{"compound": "Fe6CoNi", "space_group": "P-6m2", "method": "DFT (LDA)", "remark": "doubtful", "DOS spin polarization near E_F [%]": -39.47}
{"compound": "Yb2Eu2Bi2O", "space_group": "I4/mmm", "method": "DFT-r2SCAN", "remark": "4f moments left out", "DOS spin polarization near E_F [%]": 98.30, "maximum local spin moment [μ_B]": 6.564}
{"compound": "Ba2CoZnSe6", "space_group": "Fm-3m", "method": "DFT-r2SCAN", "DOS spin polarization near E_F [%]": -34.37, "maximum local spin moment [μ_B]": 1.067}
{"compound": "FePt6Ni", "space_group": "P4/mmm", "system": "-1% biaxial strain in the (001) plane", "method": "DFT-r2SCAN", "remark": "doubtful", "DOS spin polarization near E_F [%]": -22.30}
{"compound": "RbTiBr3", "space_group": "P6_3/mmc", "system": "-2.4% biaxial strain in the (11-20) plane, other dimensions held", "method": "DFT (LDA)", "remark": "doubtful", "DOS spin polarization near E_F [%]": 61.16}
{"compound": "cuprokalininite (CuCr2S4)", "system": "started as I41/amd", "method": "DFT-PBEsol", "remark": "doubtful: differences from other cells or methods may come from unequal k-meshes, smearings or other settings", "DOS spin polarization near E_F [%]": 80.12}
{"compound": "Mn4AgC2As", "space_group": "P-6m2", "method": "HISS", "DOS spin polarization near E_F [%]": 6.48, "maximum local spin moment [μ_B]": 4.098}
{"compound": "CoPt7", "space_group": "Fm-3m", "system": "+1% biaxial strain in the (001) plane", "method": "DFT-r2SCAN", "DOS spin polarization near E_F [%]": -15.65, "maximum local spin moment [μ_B]": 2.370, "m_L (most magnetic element) [μ_B]": 0.048, "strain energy E_s [meV atom⁻¹]": 2.631, "mean in-plane stress (negative in compression) [GPa]": 2.776}
{"compound": "NbCoNiAl", "space_group": "P-43m", "method": "DFT-r2SCAN", "DOS spin polarization near E_F [%]": -24.44, "maximum local spin moment [μ_B]": 1.437}
{"compound": "Ca2Cu2CoO2S2", "space_group": "I4/mmm", "method": "DFT-PBEsol", "DOS spin polarization near E_F [%]": -81.23, "maximum local spin moment [μ_B]": 1.251}
{"compound": "BaIrGeO6", "space_group": "P312", "system": "+2% biaxial strain in the (0001) plane, other dimensions held", "method": "DFT-r2SCAN", "DOS spin polarization near E_F [%]": 78.17, "maximum local spin moment [μ_B]": 1.525, "strain energy E_s [meV atom⁻¹]": 10.31, "mean in-plane stress (negative in compression) [GPa]": 5.861}
{"compound": "TiVCrN3", "space_group": "P3m1", "method": "DFT-PBEsol", "DOS spin polarization near E_F [%]": 6.83}
{"compound": "LaCoGe", "space_group": "P4/nmm", "system": "spins alternating (100) planes", "method": "DFT-PBEsol", "DOS spin polarization near E_F [%]": 12.75, "energy difference ΔE relative to the calculation started from ferromagnetic (FM) order [meV per Co atom]": 0.00}
{"compound": "Ca3Fe2O5I2", "space_group": "I4/mmm", "method": "DFT-r2SCAN", "DOS spin polarization near E_F [%]": -57.13, "maximum local spin moment [μ_B]": 3.964}
{"compound": "MnZnCd2In3", "space_group": "C2/m", "method": "DFT-HSE06", "DOS spin polarization near E_F [%]": -12.31, "maximum local spin moment [μ_B]": 4.465}
{"compound": "U2OsC2", "space_group": "I4/mmm", "system": "+1.2% biaxial strain in the (001) plane", "method": "DFT-r2SCAN", "remark": "doubtful", "DOS spin polarization near E_F [%]": 60.57, "strain energy E_s [meV atom⁻¹]": 5.342, "mean in-plane stress (negative in compression) [GPa]": 4.247}